Calculated properties

1. a 2-atom Mg cluster on Cu(100), lowest form found, unreacted with the surface: DFT (PBEsol) (remark: the same calculation in r2SCAN+rVV10 missed its lab check) binding energy per atom against isolated adatoms (positive if bound) 0.05 eV, energy to detach one atom as an isolated adatom 0.11 eV, energy per atom relative to the bulk metal -0.31 eV, binding energy per atom against free atoms (positive if bound) 2.03 eV
2. Pt_2 supported on non-terminated Ge(100) with a p(2×2) buckled-dimer structure, most stable structure found, including reactions with the surface: r²SCAN+rVV10 (remark: this method missed its lab check; may include a change of the surface itself; an atom lies within the surface; it reacts with the surface, and a lower structure may well be missing) binding energy per atom against isolated adatoms (positive if bound) 0.06 eV, energy per atom relative to the bulk metal 0.12 eV
3. 5-atom rhenium nucleus on the surface of monolayer MoS2, putative global minimum, unreacted with the surface: DFT (PBEsol) (remark: the same calculation in r2SCAN+rVV10 missed its lab check; the intact adatom is only metastable; the program warned about an electronic state) binding energy per atom against isolated adatoms (positive if bound) 3.02 eV
4. Bi_6 supported on non-terminated Si(100) with a p(2×2) buckled-dimer structure, putative global minimum, unreacted with the surface: HSE06+D3(BJ)//r²SCAN+rVV10 (remark: the same calculation in r2SCAN+rVV10 missed its lab check) binding energy per atom against isolated adatoms (positive if bound) 0.66 eV, binding energy per atom against free atoms (positive if bound) 3.50 eV, energy to split into adsorbed clusters of 4 and 2 atoms 0.01 eV
5. Ta_3 cluster on the bare CoSi2(111) surface, Si-Co-Si trilayer termination, putative global minimum, unreacted with the surface: r²SCAN+rVV10 (remark: this method missed its lab check; a much lower form counts as reacted only by a slightly stretched bond; rests on an intact structure that is metastable against reacting with the surface) binding energy per atom against isolated adatoms (positive if bound) -0.81 eV, energy to detach one atom as an isolated adatom 0.13 eV, energy per atom relative to the bulk metal 0.46 eV, binding energy per atom against free atoms (positive if bound) 7.85 eV
6. 6-atom Bi cluster on the bare InP(110) surface, putative global minimum, unreacted with the surface: DFT (PBEsol) (remark: the same calculation in r2SCAN+rVV10 missed its lab check) binding energy per atom against isolated adatoms (positive if bound) 0.78 eV, binding energy per atom against free atoms (positive if bound) 2.92 eV, energy to split into adsorbed clusters of 4 and 2 atoms 0.92 eV, energy to split into adsorbed clusters of 3 and 3 atoms 1.74 eV
7. In_3/C54-TiSi2(001) (bare), putative global minimum, unreacted with the surface: r²SCAN+rVV10 (remark: this method missed its lab check; rests on an intact structure that is metastable against reacting with the surface; the thin slab distorts; the surface is metastable, as it has a lower form) binding energy per atom against isolated adatoms (positive if bound) 0.20 eV, energy to detach one atom as an isolated adatom 0.10 eV, binding energy per atom against free atoms (positive if bound) 2.76 eV
8. Zn_5 cluster on an h-BN monolayer, putative global minimum, unreacted with the surface: r²SCAN+rVV10 (remark: this method missed its lab check; a larger cell may hold a lower, longer shape) binding energy per atom against isolated adatoms (positive if bound) 0.32 eV, energy to detach one atom as an isolated adatom 0.32 eV, energy per atom relative to the bulk metal 1.22 eV, binding energy per atom against free atoms (positive if bound) 0.46 eV, energy to split into adsorbed clusters of 3 and 2 atoms 0.99 eV
9. 6-atom Bi cluster on the bare ZrN(100) surface, putative global minimum, unreacted with the surface: DFT (PBEsol) (remark: the same calculation in r2SCAN+rVV10 missed its lab check; the flat form isn't level) binding energy per atom against isolated adatoms (positive if bound) -0.03 eV, binding energy per atom against free atoms (positive if bound) 3.06 eV, energy to split into adsorbed clusters of 4 and 2 atoms 0.31 eV, energy to split into adsorbed clusters of 3 and 3 atoms 0.18 eV
10. 6-atom Pd cluster on the bare RuAl(110) surface, putative global minimum, unreacted with the surface: RPBE (remark: the same calculation in r2SCAN+rVV10 missed its lab check) binding energy per atom against isolated adatoms (positive if bound) 0.09 eV, energy to detach one atom as an isolated adatom 0.11 eV, binding energy per atom against free atoms (positive if bound) 3.35 eV, energy to split into adsorbed clusters of 4 and 2 atoms 0.31 eV, energy to split into adsorbed clusters of 3 and 3 atoms 0.37 eV
11. Nb_2/WC(0001)-W (clean surface, W-terminated), putative global minimum, unreacted with the surface: DFT (PBEsol) (remark: the same calculation in r2SCAN+rVV10 missed its lab check) binding energy per atom against isolated adatoms (positive if bound) 0.33 eV, energy to detach one atom as an isolated adatom 0.67 eV, energy per atom relative to the bulk metal 0.89 eV
12. adsorbed Ta6 cluster on an α-cristobalite SiO2(101) slab with areal densities of 2.4 nm⁻² for OSi(CH3)3 and 2.4 nm⁻² for OH, putative global minimum, unreacted with the surface: rev-vdW-DF2 (remark: the same calculation in r2SCAN+rVV10 missed its lab check; an atom lies within the surface; may include a change of the surface itself; rests on an intact structure that is metastable against reacting with the surface) binding energy per atom against isolated adatoms (positive if bound) 4.59 eV, energy to detach one atom as an isolated adatom 5.25 eV
13. a 2-atom Re cluster on bare AlN(10-10), lowest form found, unreacted with the surface: HSE06+D3(BJ)//r²SCAN+rVV10 (remark: the same calculation in r2SCAN+rVV10 missed its lab check) binding energy per atom against isolated adatoms (positive if bound) 1.56 eV, energy to detach one atom as an isolated adatom 3.11 eV, binding energy per atom against free atoms (positive if bound) 4.15 eV
14. 2-atom zinc nucleus on the surface of monolayer WS2, putative global minimum, unreacted with the surface: rev-vdW-DF2 (remark: the same calculation in r2SCAN+rVV10 missed its lab check) binding energy per atom against isolated adatoms (positive if bound) 0.04 eV, energy to detach one atom as an isolated adatom 0.08 eV, energy per atom relative to the bulk metal 0.92 eV, binding energy per atom against free atoms (positive if bound) 0.19 eV
15. 2-atom Bi cluster on the bare GaAs(110) surface, putative global minimum, unreacted with the surface: HSE06+D3(BJ)//r²SCAN+rVV10 (remark: the same calculation in r2SCAN+rVV10 missed its lab check) binding energy per atom against isolated adatoms (positive if bound) 0.34 eV, energy to detach one atom as an isolated adatom 0.68 eV, binding energy per atom against free atoms (positive if bound) 2.37 eV
16. a 4-atom Co cluster on bare hexagonal La2O3(0001), lowest form found, unreacted with the surface: HSE06+D3(BJ)//r²SCAN+rVV10 (remark: the same calculation in r2SCAN+rVV10 missed its lab check) binding energy per atom against isolated adatoms (positive if bound) 0.84 eV, binding energy per atom against free atoms (positive if bound) 2.21 eV, energy to split into adsorbed clusters of 2 and 2 atoms 1.49 eV